Simulation summary

DFT (PBEsol) run on polar orthorhombic (Pca21) Hf0.5Zr0.5O2 with Sr on 6.25% of the cation sites and compensating vacancies on 3.12% of the O sites, (111) film at 0% biaxial strain, one quasi-random Hf15Zr15Sr2O62 cell, single domain, axis 1 the long one and 3 along the polarization as counted from fluorite (remark: not checked against measurements) finished: effective d33 of a film clamped by its substrate, along the film normal = -3.42 pm/V
DFT-LDA run on wurtzite ZnO doped with 50% Mg on the cation sites, (0001) film at -3% biaxial strain, one quasi-random Zn24Mg24O48 cell, single domain (remark: the same calculation in r2SCAN+rVV10 missed its lab check) finished: effective d33 of a film clamped by its substrate, along the film normal = 4.20 pm/V
DFT-LDA run on ZrO2:Ba (Pca2₁, 3.12% cation-site substitution, 1.56% of O sites vacant for charge balance), (001) film at -3% biaxial strain, one quasi-random Zr31BaO63 cell, single domain, axis 1 the long one and 3 along the polarization as counted from fluorite (remark: not checked against measurements; functionals disagree widely) finished: effective d33 of a film clamped by its substrate, along the film normal = -2.80 pm/V
DFT (PBEsol) run on AlN (wurtzite), Mg content 8.33% and Ti content 8.33% of cation sites, (0001) film at -1% biaxial strain, one quasi-random Al40Mg4Ti4N48 cell, single domain (remark: the same calculation in r2SCAN+rVV10 missed its lab check) finished: effective d33 of a film clamped by its substrate, along the film normal = 5.38 pm/V
DFT-LDA run on HfO2:Sr (Pca2₁, 3.12% cation-site substitution, 1.56% of O sites vacant for charge balance), (111) film at -1% biaxial strain, one quasi-random Hf31SrO63 cell, single domain, axis 1 the long one and 3 along the polarization as counted from fluorite (remark: not checked against measurements) finished: effective d33 of a film clamped by its substrate, along the film normal = -2.44 pm/V
HSE06 hybrid DFT run on wurtzite GaN with Gd on 50% of the cation sites, stress-free, one quasi-random Ga24Gd24N48 cell, single domain (remark: the same calculation in r2SCAN+rVV10 missed its lab check) finished: effective d33,f of a film clamped by its substrate, along c = 13.07 pm/V
r2SCAN+rVV10 run on polar orthorhombic (Pca21) ZrO2 with La on 6.25% of the cation sites, Ge on 3.12% of the cation sites and compensating vacancies on 1.56% of the O sites, stress-free, one quasi-random Zr29La2GeO63 cell, single domain, axis 1 the long one and 3 along the polarization as counted from fluorite (remark: not checked against measurements) finished: effective d33,f of a film clamped by its substrate, along c = -3.01 pm/V
DFT (PBEsol) run on HfO2:Gd (Pca2₁, 12.5% cation-site substitution, 3.12% of O sites vacant for charge balance), (001) film at 0% biaxial strain, one quasi-random Hf28Gd4O62 cell, single domain, axis 1 the long one and 3 along the polarization as counted from fluorite (remark: not checked against measurements) finished: effective d33 of a film clamped by its substrate, along the film normal = -1.87 pm/V
DFT-LDA run on polar orthorhombic (Pca21) HfO2 with La on 12.5% of the cation sites and Ta on 12.5% of the cation sites, stress-free, one quasi-random Hf24La4Ta4O64 cell, single domain, axis 1 the long one and 3 along the polarization as counted from fluorite (remark: not checked against measurements) finished: effective d33,f of a film clamped by its substrate, along c = -7.10 pm/V
r2SCAN meta-GGA run on polar orthorhombic (Pca21) HfO2 with Ba on 3.12% of the cation sites and compensating vacancies on 1.56% of the O sites, (111) film at -3% biaxial strain, one quasi-random Hf31BaO63 cell, single domain, axis 1 the long one and 3 along the polarization as counted from fluorite (remark: not checked against measurements) finished: effective d33 of a film clamped by its substrate, along the film normal = -4.39 pm/V
DFT-LDA run on polar orthorhombic (Pca21) HfO2 with La on 12.5% of the cation sites, Ti on 6.25% of the cation sites and compensating vacancies on 3.12% of the O sites, stress-free, one quasi-random Hf26La4Ti2O62 cell, single domain, axis 1 the long one and 3 along the polarization as counted from fluorite (remark: not checked against measurements; the polar phase is strongly distorted; functionals disagree widely) finished: effective d33,f of a film clamped by its substrate, along c = -1.43 pm/V
DFT (PBEsol) run on polar orthorhombic (Pca21) Hf0.5Zr0.5O2 with Y on 6.25% of the cation sites and compensating vacancies on 1.56% of the O sites, (111) film at +3% biaxial strain, one quasi-random Hf15Zr15Y2O63 cell, single domain, axis 1 the long one and 3 along the polarization as counted from fluorite (remark: not checked against measurements) finished: effective d33 of a film clamped by its substrate, along the film normal = 2.72 pm/V
r2SCAN meta-GGA run on Hf0.5Zr0.5O2:Ba (Pca2₁, 3.12% cation-site substitution, 1.56% of O sites vacant for charge balance), (111) film at 0% biaxial strain, one quasi-random Zr16Hf15BaO63 cell, single domain, axis 1 the long one and 3 along the polarization as counted from fluorite (remark: not checked against measurements) finished: effective d33 of a film clamped by its substrate, along the film normal = -2.97 pm/V
DFT (PBEsol) run on Y- and Ta-codoped o-ZrO2 (Pca2₁), Y at 6.25% and Ta at 6.25% of the cation sublattice, (001) film at -2% biaxial strain, one quasi-random Zr28Y2Ta2O64 cell, single domain, axis 1 the long one and 3 along the polarization as counted from fluorite (remark: not checked against measurements) finished: effective d33 of a film clamped by its substrate, along the film normal = -2.41 pm/V
r2SCAN meta-GGA run on wurtzite AlN with Mg on 8.33% of the cation sites and Si on 8.33% of the cation sites, (0001) film at -1% biaxial strain, one quasi-random Al40Mg4Si4N48 cell, single domain (remark: the same calculation in r2SCAN+rVV10 missed its lab check) finished: effective d33 of a film clamped by its substrate, along the film normal = 3.23 pm/V
r2SCAN+rVV10 run on polar orthorhombic (Pca21) ZrO2 with Ga on 6.25% of the cation sites and compensating vacancies on 1.56% of the O sites, (111) film at -1% biaxial strain, one quasi-random Zr30Ga2O63 cell, single domain, axis 1 the long one and 3 along the polarization as counted from fluorite (remark: not checked against measurements; the polar phase is strongly distorted; functionals disagree widely) finished: effective d33 of a film clamped by its substrate, along the film normal = -10.91 pm/V